DFT results

compound & space group & case & functional & calculated bandgap [eV] & measured \\
\hline
SbPO$_{4}$ & P2$_{1}$/m & - & PBE+D4 & 3.74 & - \\
NiSi & - & (100) film, about 10 Å thick, with Al for the outermost Si & LDA & 0.00 & - \\
ScAlO$_{3}$ & R3c & - & PBE0 & 7.49 & - \\
rock-salt PbSe & Fm-3m & (001) surface, 9.2 Å film & HSE06@PBE & 1.24 & bulk PbSe (cubic, Fm-3m): band gap = 0.28 eV (298 K) \\
LiGaO$_{2}$ & Pna2$_{1}$ & (1 0 0) slab, 8.1 Å film & PBEsol & 1.99 & bulk LiGaO2 (orthorhombic, Pna21): band gap = 5.6 eV \\
cubic BaSnO3 & Pm-3m & - & r²SCAN+D3(BJ) & 1.61 & band gap = 3.1 eV (perovskite) \\
NbS$_{2}$Br$_{2}$ & P-1 & 2D sheet, 1 layer & HSE06@PBE & 2.57 & - \\
BiSbS$_{3}$ & Cm & 2D sheet, 1 layer & PBE+D3 & 1.16 & - \\